Calculated properties

| compound | case | functional | remark | electronic reaction energy [eV] | reaction free energy with each gas at 1 bar (200 °C) [eV] | reaction free energy with each gas at 1 bar (300 °C) [eV] | reaction free energy with each gas at 1 bar (400 °C) [eV] |
|---|---|---|---|---|---|---|---|
| reaction Ru(MeCp)2(g) + 5 H2(g) → Ru(s) + 6 C2H4(g) | - | rev-vdW-DF2 | this method missed its lab check, putting depositions too far uphill | 1.25 | 0.86 | 0.65 | 0.47 |
| the reaction Rh(acac)(CO)2(g) + 3 (CH3)2NNH2(g) → Rh(s) + 3 CH3NCH2(g) + 3 HCN(g) + 4 CO(g) + 13/2 H2(g) | acac: acetylacetonate | RPBE//rev-vdW-DF2 | this method missed its lab check, putting depositions too far uphill | 8.29 | -2.29 | -4.07 | -5.87 |
| the reaction MoI4(g) + 2 HCHO(g) → Mo(s) + 2 CO(g) + 4 HI(g) | - | optB88-vdW//rev-vdW-DF2 | this method missed its lab check, putting depositions too far uphill | 2.01 | -0.26 | -0.64 | -1.02 |
| reaction Ir(C2H4)2(acac)(g) + 3 NH3(g) → Ir(s) + 2 C2H4(g) + 3 HCN(g) + 2 CO(g) + 13/2 H2(g) | acac: acetylacetonate | rev-vdW-DF2 | this method missed its lab check, putting depositions too far uphill | 9.33 | 1.24 | -0.08 | -1.42 |